Computed values

* 3C-SiC in F-43m, C on Si's site next to O on C's site: HSE06 hybrid DFT (remark: shallow levels aren't counted) highest stable q 2 e, lower limit of the stable charge-state range 1 e
* Lu3B5O12 in Pmna, Zr on Lu's site, site 4e at 0.13 0 0: HSE06 hybrid DFT donor level (+1/0) above Ev 4.82 eV, donor ionization energy (+1/0) 2.35 eV
* monoclinic Sc2Zr2O7 in C2/m, monoclinic, (110) facet, O termination above O and Sc: r2SCAN meta-GGA out-of-plane displacement of outer oxygen atoms (positive away from the slab centre) -0.08 Å
* monoclinic lithium manganese oxide (LiMn2O4) in C2/m, monoclinic, (100) facet, Li termination above 2 O, from the bulk band edges: r2SCAN+U ionisation energy 4.78 eV
* Nb0.75Mo0.25Pt in Pmma, random alloy: r2SCAN meta-GGA average Nb–Nb nearest-neighbor distance 2.86 Å, mean nearest-neighbor Nb–Mo bond distance 2.79 Å, mean nearest-neighbor Nb–Pt bond distance 2.83 Å, average Mo–Mo nearest-neighbor distance 2.76 Å, mean nearest-neighbor Mo–Pt bond distance 2.82 Å
* orthorhombic Cu2MgSiSe4 in Pmn21, orthorhombic, silicon vacancy: r2SCAN with HSE06 band edges (remark: further charges may be stable) no. of unpaired electrons for defect charge +2 0.00, no. of unpaired electrons for defect charge +1 1, no. of unpaired electrons for defect charge -1 3, no. of unpaired electrons for defect charge -2 2, no. of unpaired electrons for defect charge -3 1
* low carnegieite (NaAlSiO4), substitutional boron on the silicon site, site 4a at 0.22 0.05 0.37: HSE06 hybrid DFT (remark: further charges may be stable) donor level (+1/0) above Ev 0.48 eV, donor ionization energy (+1/0) 6.04 eV, acceptor ionization energy (0/−1) 2.02 eV, acceptor level (0/−1) below Ec 4.50 eV
* orthorhombic ordered Ba0.5Ca0.5O in Pnma, orthorhombic, interstitial oxygen: HSE06 hybrid DFT (remark: further charges may be stable) transition level (0/−2) above Ev 2.10 eV, transition level (0/−2) below Ec 2.17 eV
* YAg2Si2 in I4/mmm, (001) surface, ending in half a plane of Ag over Si: r2SCAN meta-GGA scalar surface stress ½ Tr f (positive if tensile) 0.1 N/m
* tetragonal Nb5Ge3, (101) facet, half a layer of Nb termination above Ge: r2SCAN meta-GGA surface energy σ 2.30 J m-2
* cubic double perovskite Sr2GaSbO6, (111) facet, half a layer of Ga termination above SrO3, from the bulk band edges: HSE06 hybrid DFT electron affinity 2.82 eV
* ZnInGaO4 in R3m, Se on O's site, site 3a at 0 0 0.36: r2SCAN with HSE06 band edges (remark: further charges may be stable) transition level (+4/+2) above Ev 0.91 eV, transition level (+4/+2) below Ec 2.10 eV, double donor level (+2/+1) above Ev 0.94 eV, double donor level (+2/+1) below Ec 2.06 eV, donor level (+1/0) above Ev 1.22 eV, donor ionization energy (+1/0) 1.79 eV
* Ca3Ga2N4 in C2/c, interstitial N: r2SCAN with HSE06 band edges no. of unpaired electrons for defect charge +2 1, no. of unpaired electrons for defect charge 0 1, no. of unpaired electrons for defect charge -1 0.00
* monoclinic magnesium dimolybdate (MgMo2O7) in P21/c, monoclinic, (100) facet, O termination above O and Mo: r2SCAN meta-GGA height of occupied surface states above the valence-band maximum (VBM) 0.38 eV, scalar surface stress ½ Tr f (positive if tensile) -0.4 N/m
* orthorhombic Ca3AlP3 in Pnma, orthorhombic, phosphorus vacancy, site 4c at 0.24 0.25 0.63, in the growth that favours it most: r2SCAN with HSE06 band edges (remark: further charges may be stable) ΔHf (EF = E_VBM + Eg/2) 0.69 eV
* monoclinic Gd3BiO3 in C2/m, monoclinic: r2SCAN meta-GGA enthalpy of formation -2.96 eV per atom